Task: estimate the DFT-r2SCAN result for boron on Si sites in the tetragonal MoSi2(110) / N-terminated TiN(111) coincidence interface (one solute atom per 0.71 nm², matched at 4:9 surface cells, rotated by 0.1°, TiN strained by 0.9% and 0.6%) (remark: not checked against measurements; an idealized interface, with no sites tried inside the TiN; the solute relaxes over 1 Å off that site).
Answer: solute segregation energy to the energetically preferred site from a substitutional site in bulk MoSi2 (negative if bound) -0.94 eV

Q: What does DFT-r2SCAN give for Cu substituting for Mo at the coincidence interface of tetragonal MoSi2(110) with O-terminated α-quartz SiO2(0001) (substituting for Mo on the interface plane, one solute atom per 1.59 nm², matched at 9:7 surface cells, rotated by 19°, SiO2 strained by 4.4% and 4%) (remark: not checked against measurements; an idealized interface, with no sites tried inside the SiO2; the partner has distorted; the solute relaxes over 1 Å off that site)?
A: The impurity segregation energy with respect to a substitutional lattice site in bulk MoSi2 (negative if bound) is -2.37 eV.

Q: What does DFT-r2SCAN give for Ru substituting for Si at the (211) twin boundary in C11b MoSi2 (substituting for Si 0.7 Å from the boundary plane, one solute atom per 0.85 nm²) (remark: not checked against measurements; may not be fully relaxed)?
A: The impurity segregation energy with respect to a substitutional lattice site in bulk MoSi2 (negative if bound) is -2.17 eV.

Q: What does DFT-r2SCAN give for Si substituting for Mo at the coincidence interface of tetragonal MoSi2(110) with Ru(0001) (one antisite atom per 1.24 nm², matched at 7:19 surface cells, rotated by 4.2°, Ru strained by 1.6% and 1.3%) (remark: not checked against measurements; an idealized interface, with no sites tried inside the Ru; a lower structure may exist; a lower, rearranged form isn't counted)?
A: The solute segregation energy to the energetically preferred site from a substitutional site in bulk MoSi2 (negative if bound) is -3.65 eV.